With GGA-PBEsol, we obtain for the Co(Mn)^0 defect (next to 4 Mn and 4 Sb) in inverse Heusler CoMn2Sb (32 atoms/cell) an average DOS within approximately ±0.4 eV of the Fermi level of 0.755 states/eV per atom, a near-EF spin polarization of 67.09 % and a maximum local spin moment of 3.075 μ_B. Calculations on monoclinic Pd2Pt5Au3Ag intermetallic in Cm, No. 8 with GGA-PBEsol yield an average DOS within approximately ±0.4 eV of the Fermi level of 1.119 states/eV per atom and an enthalpy of mixing ΔH_mix from the C2/m end members Pd2Au8Ag and Pd2Pt8Ag of 56.80 meV atom⁻¹. With HSE06 hybrid DFT, we obtain for hexagonal Ti4C3Bi in P6_3/mmc, No. 194 an average DOS within approximately ±0.4 eV of the Fermi level of 0.379 states/eV per atom, an arithmetic mean of the Voigt and Reuss shear moduli of 96.22 GPa, a VRH Young's modulus of 240.7 GPa, a C11 of 360.4 GPa, a C12 of 117.8 GPa and a C13 of 70.94 GPa. With GGA-PBEsol, we obtain for the V(O)^0 defect (site 8 of 9) in monoclinic titanium niobium oxide TiNbO4 in Cm, No. 8 (36 atoms/cell) an average DOS within approximately ±0.4 eV of the Fermi level of 0.384 states/eV per atom. With rVV10, we obtain for the Au(Se) defect (site 1 of 3) in monoclinic hafnium selenide HfSe3 in P2_1/m, No. 11 (1 in every 24 substituted) an average DOS within approximately ±0.4 eV of the Fermi level of 0.192 states/eV per atom. With rVV10, we obtain for the V(Te)^0 defect in trigonal Hf3S2SeTe3 in P31m, No. 157 (27 atoms/cell) an average DOS within approximately ±0.4 eV of the Fermi level of 0.442 states/eV per atom. Calculations on orthorhombic MnAu5Zn2 intermetallic in Pbam, No. 55 with GGA-PBEsol yield an average DOS within approximately ±0.4 eV of the Fermi level of 0.414 states/eV per atom, a near-EF spin polarization of -20.83 % and a maximum local spin moment of 3.806 μ_B. Calculations on Nb8Fe2PdSb4 in C2 with r2SCAN+SOC yield an average DOS within approximately ±0.4 eV of the Fermi level of 0.711 states/eV per atom. Calculations on ScHf4In5 in P4/mmm with r2SCAN+SOC yield an average DOS within approximately ±0.4 eV of the Fermi level of 0.626 states/eV per atom. With DFT-LDA, we obtain for monoclinic niobium tungsten selenide NbWSe4 in Pm, No. 6 an average DOS within approximately ±0.4 eV of the Fermi level of 0.486 states/eV per atom. With optB88-vdW, we obtain for tetragonal MgNi3 intermetallic in P-4m2, No. 115 an average DOS within approximately ±0.4 eV of the Fermi level of 1.138 states/eV per atom. With r2SCAN meta-GGA, we obtain for Sn substituting for Sb in Cu3SbSe4 in P-43m (1 in 4) an average DOS within approximately ±0.4 eV of the Fermi level of 0.428 states/eV per atom. Calculations on the V(Hf)^0 defect (site 3 of 6) in rhombohedral ZrHf6CN6 in R3m, No. 160 (42 atoms/cell) with r2SCAN+SOC yield an average DOS within approximately ±0.4 eV of the Fermi level of 0.231 states/eV per atom. With r2SCAN meta-GGA, we obtain for Na substituting for Pd in L12 FePd3 in Pm-3m (1 in 24) an average DOS within approximately ±0.4 eV of the Fermi level of 0.720 states/eV per atom, a near-EF spin polarization of -47.75 %, a net μ_spin per cell of 34.42 μ_B and a maximum local spin moment of 3.481 μ_B. Calculations on the V(Hf)^0 defect (site 2 of 3) in trigonal ZrHf3Se7Te in P3m1, No. 156 (36 atoms/cell) with r2SCAN+D3(BJ) yield an average DOS within approximately ±0.4 eV of the Fermi level of 0.304 states/eV per atom. Calculations on tetragonal Fe2SrPAs in I4mm, No. 107 with DFT-LDA yield an average DOS within approximately ±0.4 eV of the Fermi level of 0.678 states/eV per atom. With r2SCAN+rVV10, we obtain for the Pb(Ge) defect in hexagonal Fe6BGe2 in P-62m, No. 189 (1 in every 6 substituted) an average DOS within approximately ±0.4 eV of the Fermi level of 0.471 states/eV per atom, a near-EF spin polarization of -60.04 %, a net μ_spin per cell of 41.74 μ_B and a maximum local spin moment of 2.599 μ_B. Calculations on orthorhombic Mg5Sc3 intermetallic in Cmmm, No. 65 with DFT-LDA yield an average DOS within approximately ±0.4 eV of the Fermi level of 0.848 states/eV per atom. With vdW-DF-cx, we obtain for La4Y2SbP3 in Amm2 an average DOS within approximately ±0.4 eV of the Fermi level of 0.794 states/eV per atom. With r2SCAN+SOC, we obtain for tetragonal gold indium antimonide Au4In3Sb in I4/mmm, No. 139 (remark: doubtful) an average DOS within approximately ±0.4 eV of the Fermi level of 0.338 states/eV per atom. Calculations on Ba2LaZrO6 in C2/m with GGA-PBEsol yield an average DOS within approximately ±0.4 eV of the Fermi level of 0.845 states/eV per atom. With r2SCAN meta-GGA, we obtain for Sc4Zr in C2/m an average DOS within approximately ±0.4 eV of the Fermi level of 1.479 states/eV per atom. Calculations on the C(N) defect (site 3 of 3) in monoclinic Ga2NAs in Pm, No. 6 (1 in every 6 substituted) with HSE06 hybrid DFT yield an average DOS within approximately ±0.4 eV of the Fermi level of 0.076 states/eV per atom. Calculations on the W(Nb) defect in rhombohedral hafnium niobium molybdenum nitride Hf3NbMo2N6 in R3, No. 146 (1 in every 4 substituted) with r2SCAN+SOC yield an average DOS within approximately ±0.4 eV of the Fermi level of 0.252 states/eV per atom.